4H-silicon carbide(10-10) surface, 8.0 Å film, hydrogen-capped by PBE0@PBE → valence band maximum below the vacuum level 5.99 eV
Ge4Si3C(11-20) surface [P3m1, trigonal], 9.5 Å film by PW91 → valence band maximum below the vacuum level 4.70 eV
In3GaS4 [Cm], sheet, 1 layer by HSE06@PBE (remark: doubtful) → valence band maximum below the vacuum level 6.93 eV
ZnCd3Se4 [I-42m], sheet, 2 layers by rVV10 → valence band maximum below the vacuum level 5.94 eV
WMoS2Se2 [Pm], sheet, 2 layers by r2SCAN+D3(BJ) → valence band maximum below the vacuum level 5.37 eV
MgZnO2 [P4/mmm], (110) surface, 8.5 Å film by PBE+D3 → valence band maximum below the vacuum level 4.63 eV
marcasite ruthenium diphosphide(010) surface, 11.7 Å film by HSEsol → valence band maximum below the vacuum level 5.96 eV
scandium nitride, (001)-oriented film, about 11 Å thick, with In for the outermost Sc by DFT-LDA → valence band maximum below the vacuum level 4.47 eV